Relaxed structures from a DFT study of these cases:
- an O vacancy with added N near the interface of orthorhombic Hf0.5Zr0.5O2(100) on amorphous SiO2
- an O vacancy near the interface of orthorhombic Hf0.5Zr0.5O2(100) on amorphous SiO2

They can include metastable forms and reference structures, such as a clean host or a free molecule. Learned potentials proposed many of the starting structures, and made any amorphous part.

A periodic cell (Hf25O174Si37Zr25), relaxed in r2SCAN:
261
Lattice="11.3069 0 0 0.0483 11.343 0 0 0 25.8547" pbc="T T T"
O 11.185 10.255 0.011
O 6.724 1.044 0.15
O 2.859 5.996 0.151
O 4.936 7.642 0.218
O 7.256 8.826 0.237
O 9.303 1.852 0.265
O 0.332 6.761 0.302
O 4.872 4.093 0.383
O 2.437 10.91 0.363
Zr 2.418 1.82 0.938
Zr 9.113 4.094 0.928
Hf 1.087 4.954 0.941
Hf 3.548 9.297 1.067
Zr 11.287 8.59 1.171
Hf 5.907 2.756 1.341
Zr 4.639 5.823 1.273
Zr 6.831 10.674 1.27
Hf 10.464 0.589 1.421
Hf 8.223 7.379 1.381
O 8.797 10.719 1.729
O 4.252 1.57 1.763
O 10.914 3.652 1.808
O 6.595 6.169 1.83
O 1.851 8.428 1.865
O 0.936 1.063 2.446
O 7.691 3.291 2.409
O 2.026 3.385 2.422
O 5.313 10.066 2.4
O 9.906 7.904 2.539
O 3.205 5.564 2.635
O 8.899 5.584 2.558
O 4.155 7.899 2.64
O 6.49 0.993 2.734
O 11.031 10.215 2.675
O 0.699 6.097 2.91
O 7.479 8.664 2.944
O 5.291 4.003 2.983
O 3.005 10.698 3.015
O 9.784 1.586 3.1
Zr 4.603 0.487 3.613
Zr 0.265 2.815 3.611
Zr 7.067 5.086 3.623
Zr 2.415 7.32 3.607
Zr 9.264 9.675 3.709
Hf 5.644 8.575 3.949
Hf 7.956 1.78 4.013
Hf 3.427 4.054 3.99
Hf 10.311 6.279 3.996
Hf 1.25 10.859 3.976
O 3.488 1.959 4.444
O 5.837 6.514 4.431
O 10.333 4.204 4.495
O 1.228 8.782 4.489
O 8.088 11.073 4.544
O 0.502 1.254 5.037
O 7.303 3.523 5.045
O 9.57 8.069 5.026
O 5.057 10.316 5.027
O 2.75 5.785 5.075
O 1.676 3.53 5.203
O 8.477 5.791 5.186
O 3.934 8.053 5.223
O 6.16 1.271 5.305
O 10.685 10.366 5.281
O 4.681 4.214 5.688
O 0.175 6.499 5.701
O 6.963 8.8 5.662
O 2.468 11.068 5.701
O 9.155 1.961 5.772
Zr 4.581 6.314 6.239
Zr 2.322 1.779 6.275
Zr 9.115 4.041 6.272
Zr 0.036 8.636 6.304
Zr 6.849 10.883 6.296
Hf 8.125 7.39 6.537
Hf 5.879 2.849 6.643
Hf 1.376 5.12 6.609
Hf 3.619 9.652 6.581
Hf 10.354 0.563 6.669
O 6.439 6.151 7.051
O 1.928 8.489 7.081
O 4.152 1.732 7.21
O 10.951 3.957 7.151
O 8.639 10.802 7.268
O 0.825 1.123 7.619
O 3.151 5.641 7.611
O 9.857 7.93 7.602
O 5.359 10.198 7.645
O 7.646 3.427 7.726
O 8.807 5.646 7.815
O 4.313 7.948 7.818
O 6.564 1.174 7.925
O 2.006 3.377 7.869
O 11.03 10.205 7.868
O 0.771 6.24 8.325
O 7.447 8.358 8.291
O 3.04 10.734 8.346
O 9.744 1.771 8.448
O 5.296 3.955 8.4
Zr 2.539 7.404 8.805
Zr 0.198 2.857 8.886
Zr 6.957 5.254 8.873
Zr 4.795 0.533 8.982
Hf 10.214 6.449 9.094
Zr 8.845 9.73 9.071
Hf 1.201 10.798 9.174
Hf 7.904 1.982 9.348
Hf 3.504 3.869 9.266
Hf 5.681 8.744 9.253
O 1.252 8.734 9.62
O 5.707 6.607 9.703
O 3.525 1.901 9.924
O 10.483 4.398 9.89
O 2.778 5.721 10.133
O 0.527 1.2 10.152
O 9.639 8.126 10.17
O 8.472 0.1 10.34
O 7.3 3.75 10.418
O 8.458 5.973 10.378
O 6.129 1.494 10.542
O 1.652 3.432 10.497
O 3.858 8.105 10.506
O 4.899 10.35 10.523
O 10.821 10.342 10.579
O 7.249 9.043 10.781
O 0.033 6.577 10.987
O 2.375 10.9 11.042
O 4.621 4.255 11.062
O 9.144 2.35 11.176
Hf 1.256 5.135 11.437
Zr 4.441 6.349 11.423
Zr 0.185 8.597 11.397
Zr 6.675 10.971 11.429
Zr 9.106 4.357 11.518
Hf 10.22 0.671 11.582
Zr 2.159 1.548 11.605
Hf 8.273 7.586 11.769
Hf 6 3.092 12.098
O 6.405 6.395 12.119
Hf 3.483 9.592 12.162
O 1.847 8.453 12.304
O 0.232 1.966 12.582
O 10.977 4.259 12.551
O 2.56 6.029 12.708
O 0.709 0.593 12.826
O 9.81 8.546 12.755
O 3.711 1.288 12.882
O 8.876 5.965 13.025
O 6.304 1.308 13.079
O 5.217 10.484 13.09
O 9.428 11.059 13.125
O 7.575 3.932 13.22
O 4.58 7.667 13.179
O 2.037 3.557 13.335
O 7.227 8.413 13.365
Si 6.12 7.284 13.515
O 4.775 3.659 13.609
Si 4.942 0.627 13.732
Si 0.485 3.91 13.913
Si 9.888 9.719 13.913
O 2.795 10.08 14.039
Si 7.909 5.268 14.164
Si 2.16 6.225 14.322
O 0.159 9.569 14.282
Si 3.387 3.783 14.366
O 0.735 5.42 14.499
O 6.6 6.158 14.617
O 11.098 2.918 14.91
O 2.005 7.675 14.92
Si 1.681 9.278 14.851
O 3.257 5.267 15.034
O 8.953 9.532 15.203
O 4.848 0.878 15.352
O 2.997 2.667 15.478
O 8.783 5.075 15.512
O 0.296 0.465 15.944
Si 11.061 1.946 16.184
Si 4.197 2.011 16.344
O 1.603 9.661 16.446
O 9.668 7.402 16.513
O 9.5 1.798 16.567
O 5.167 3.307 16.584
Si 9.179 8.944 16.688
Si 9.458 5.827 16.8
Si 0.473 10.625 17.061
O 10.817 5.041 17.184
O 10.376 9.83 17.34
O 0.588 2.688 17.356
O 7.562 3.25 17.452
O 7.78 9.048 17.529
O 3.721 1.52 17.823
Si 8.731 2.264 17.902
Si 6.081 3.701 17.854
Si 11.132 3.824 18.217
O 8.62 5.702 18.156
O 6.095 5.266 18.297
O 0.818 0.011 18.456
O 8.113 0.968 18.625
O 9.792 3.103 18.812
Si 7.075 8.914 19.002
O 5.599 2.783 19.092
Si 7.373 5.878 19.134
O 5.45 9.015 19.199
Si 4.267 1.897 19.326
O 0.766 4.299 19.405
O 7.37 7.428 19.542
O 1.296 6.896 19.691
O 7.733 10.052 19.941
Si 0.319 10.951 19.927
Si 8.454 0.124 19.959
O 0.538 9.367 19.997
O 4.675 0.542 20.084
O 10.071 11.248 20.063
O 3.317 2.708 20.38
Si 1.218 5.446 20.411
O 3.056 8.757 20.423
O 7.545 5.037 20.497
Si 1.523 8.249 20.558
Si 4.661 8.785 20.62
O 2.691 5.152 20.972
O 1.006 0.412 21.104
O 8.028 1.012 21.214
O 5.127 4.368 21.243
Si 3.608 3.928 21.448
O 5.142 7.432 21.368
Si 4.686 0.175 21.67
O 0.202 5.526 21.67
O 5.066 9.949 21.675
Si 6.621 4.627 21.76
O 1.015 7.975 22.078
O 3.27 0.436 22.344
Si 7.254 1.677 22.43
O 7.237 3.281 22.376
Si 1.695 0.649 22.535
O 5.762 1.067 22.479
Si 0.438 6.643 22.826
O 6.522 5.806 22.865
Si 5.452 7.025 22.907
O 3.392 3.659 23.034
O 1.395 2.13 23.121
O 4.091 6.651 23.674
O 10.382 6.765 23.672
O 6.141 8.249 23.734
O 1.237 10.918 23.651
O 8.084 1.333 23.78
O 1.609 6.238 23.841
Si 2.505 2.835 24.119
Si 2.82 6.944 24.667
O 3.299 1.707 24.944
O 2.657 8.475 25.155
Si 5.866 8.678 25.249
Si 1.137 11.09 25.241
Si 7.923 1.871 25.273
Si 10.182 6.426 25.261
O 1.87 3.571 25.471
O 10.684 4.778 25.506
O 7.437 3.378 25.618
O 5.197 10.102 25.639
O 0.586 1.214 25.766
O 8.636 5.878 25.799
O 9.674 7.974 25.844
